Crystal, Space group, Case, Method, Result
orthorhombic CH₂ClI, Pna2₁, under 2 GPa, PBEsol+D3(BJ), electron effective mass 1.21 m_e
MgCd5S3Te3, P3m1, -, GGA-PBEsol, formation energy -0.54 eV/atom